First-principles data

| compound | symmetry | measured | theory | calculated band gap [eV] |
|---|---|---|---|---|
| HgZnBe2Te4 | I-4 | - | HSE06 hybrid DFT | 2.13 |
| NbCs2O3F | Cm | - | DD-RSH-CAM with spin-orbit coupling | 5.35 |
| Tl4BS3Br | Cm | - | DFT (PBEsol) | 1.48 |
| KBe2H2F3 | P31m | - | r2SCAN+rVV10 | 5.59 |
| TlGe3AsSe5 | P1 | - | HSE06 hybrid DFT | 1.62 |
| YBi2S4Br | C2/m | - | HSE06 hybrid DFT | 2.45 |
| ilmenite-type ZnGeO3 | R-3 | - | HSE06 hybrid DFT | 4.45 |
| BiSI | Pmmn | BiSI (Pnma): optical gap 1.64 eV (optical absorption) | r2SCAN meta-GGA | 1.76 |
| SnTiBa2O6 | Amm2 | - | r2SCAN+rVV10 | 2.88 |
| NbRb3Te4 | Pnma | - | HSE06 hybrid DFT | 1.89 |
| Ni5Ca | P6/mmm | - | r2SCAN meta-GGA | 0.00 |
| CaLiN | Pnma | - | DD-RSH-CAM | 2.92 |
| Ba5Sb4 | Cmce | - | G0W0 with spin-orbit coupling | 0.92 |
| ScZnNaSe3 | R3m | - | r2SCAN meta-GGA | 1.66 |
| ULi2O4 | Pbam | - | HSE06 hybrid DFT | 4.07 |
| CrLiS2 | R3m | - | r2SCAN meta-GGA | 1.68 |